DFT-r2SCAN gives Sn3Sb2As (space group I4/mmm) an average volume per atom of 27.3 Å3/atom.
DFT-r2SCAN predicts that a (001) film of Fe₂Pd₈Au (about 12 Å thick (on the ordered crystal's own axes), with Pt for the outermost Pd) has a net spin moment of 0.85 μ_B/atom.
vdW-DF2 predicts that the (010) surface of CsC (space group Pnma) (7.4 Å film) (remark: doubtful: the cells may differ in a second way, such as a distortion that only some of them made, so their differences needn't come from the stated change) has an IP of 3.34 eV.
DFT (LDA) gives CASN (100) (space group P2₁) (9.8 Å film) an IP of 4.01 eV.
LAK predicts that Cs₂NiBrCl₅ (space group I4mm) has a ΔEf of -1.50 eV per atom.
PET-OMAD-S (machine-learned potential) predicts that In substituting for Cu in stannite Cu2ZnGeSe4 (space group I-42m) (1 in 10) has an energy of substitution of 0.54 eV.
PET-OMat-S (machine-learned potential) gives a neutral Ni vacancy in Ca3Ni2Zn2Sb4 (space group P-3m1) (33-atom cell, from the pure elements) a defect formation enthalpy ΔHf of 0.23 eV.
LAK predicts that the neutral O vacancy (next to 2 H) in CaH₄SeO₆ (space group C2/c) (24-atom cell, from the pure elements) (remark: doubtful: it includes the strain energy of another functional's geometry) has a defect formation enthalpy ΔHf of 3.65 eV.
DFT-PBEsol predicts that a (101) film of Ta4GeSi (about 8 Å thick, with Ti for the outermost Ge) has a nearest-neighbor distance averaged over all atoms of 2.589 Å, a vertical distance between the top and bottom atoms of 6.825 Å and a substituent–host nearest-neighbor distance in the film of 2.728 Å.
DFT-HSE06 gives a (001) film of SrMgZn (about 8 Å thick (on the ordered crystal's own axes), with Ca for the outermost Sr) (remark: doubtful) a vacuum work function of 2.52 eV.
DFT-r2SCAN gives NaCl-type neptunium antimonide (001) (12.2 Å film) a calculated bandgap of 0.00 eV.
DFT-r2SCAN gives Se-site P in ordered PbS₀.₂₅Se₀.₅Te₀.₂₅ (space group Cmmm) (1 in 8) an energy of substitution of 2.07 eV.
HISS gives Si-site Al (7-fold site) in Pd₂AuSi₄ (space group R3̄m) (1 in 28) a density of electronic states g(E) within roughly 0.4 eV on either side of the Fermi level of 0.249 states/eV per atom.
DFT-r2SCAN predicts that CaLaCo₄As₄ (101) (space group P4/mmm) (14.8 Å film) (remark: doubtful) has a density of electronic states g(E) within roughly 0.2 eV on either side of the Fermi level of 0.487 states/eV per atom and a spin polarization near the Fermi level of 4.18 %.
DFT-HSE06 gives the (010) surface of YHOS (space group P21/m) (9.7 Å film) an IP of 5.55 eV.
DFT-HSE06 predicts that the (11-20) surface of Ru4RhNi (space group P3m1) (6.7 Å film) has a calculated bandgap of 0.00 eV.
DFT-r2SCAN gives a (100) film of BaMnFeP2 (about 8 Å thick) (remark: doubtful) a net spin moment of 0.63 μ_B/atom.
DFT (LDA) predicts that Se-site As (next to 1 Hf and 2 Ti) in a sheet of Hf₂Ti₂VSe₁₀ (10% As) (remark: doubtful) has a vacuum work function of 5.49 eV.
DFT-r2SCAN predicts that HfSnS₂ (101̄0) (space group R3̄m) (10.0 Å film) has a vacuum work function of 4.46 eV.
DFT-HSE06 predicts that double perovskite Ca₂CoTeO₆ (010) (5.6 Å film) has a nearest-neighbor distance averaged over all atoms of 1.964 Å, a film thickness (nucleus to nucleus) of 4.727 Å and a separation of the closest pair of atoms of 1.722 Å.
DFT-PBEsol predicts that Pd-site Mn in Pt₂PdNi₆ (space group P4₂/mnm) (1 in 4) has an energy of substitution of -0.46 eV.
DFT-r2SCAN gives IrNi₅Zn₆ (010) (space group Cmmm) (12.2 Å film) a density of electronic states g(E) within roughly 0.2 eV on either side of the Fermi level of 0.434 states/eV per atom.
DFT-HSE06 predicts that La₂Ni₃PdAu₃ (space group Cm) has an average volume per atom of 18.0 Å3/atom.
DFT (LDA) gives Mn₂GeSe₄ (101) (space group I4̄2m) (15.2 Å film) (remark: not the ground state) a highest spin moment of any atom of 4.174 μ_B.
DFT-r2SCAN gives a (10-10) film of Rb₂LiCrI₆ (about 14 Å thick (on the ordered crystal's own axes), with Cl for the outermost I) a net spin moment of 0.30 μ_B/atom.
DFT-HSE06 gives B-site C (6-fold site) in ZrIr₃B₄ (space group P6₃/m) (1 in 16) a density of electronic states g(E) within roughly 0.4 eV on either side of the Fermi level of 0.194 states/eV per atom.
GAM gives Fe5Al8 (space group I-43m) a density of electronic states g(E) within roughly 0.4 eV on either side of the Fermi level of 0.499 states/eV per atom, a spin polarization near the Fermi level of -43.15 % and a highest spin moment of any atom of 2.205 μ_B.
DFT-r2SCAN gives neutral interstitial N in ordered In₀.₃₇₅Ga₀.₆₂₅N (space group Pm) (32-atom cell) a total magnetic moment per cell of 1 μ_B and a highest spin moment of any atom of 0.261 μ_B.
r²SCAN50 predicts that In-site Tl (site 1 of 2) in In₂Ga₃Al₂P₇ (space group R3m) (16.7% Tl) has a calculated max. energy gap near EF of 3.825 eV and a calculated electronic gap between occupied and empty levels of 3.825 eV.
DFT (LDA) gives Si-site Sb (site 1 of 3) in calcium metasilicate-walstromite (1 in 6) (remark: doubtful: it includes the strain energy of another functional's geometry) an energy of substitution of 6.69 eV.
DFT-HSE06 gives Sc-site Hf in MgSc₂Co (space group P4/mmm) (1 in 16) (remark: doubtful: the average over energy may be far from the value at the Fermi level itself, and can even change the other way) a density of electronic states g(E) within roughly 0.4 eV on either side of the Fermi level of 0.300 states/eV per atom and a spin polarization near the Fermi level of 59.27 %.
DFT-HSE06 gives YRu2 (space group P63/mmc) a calculated bandgap of 0.00 eV. When YRu2 (P63/mmc) is measured, the band gap is 0 eV (C14, a metal, no gap).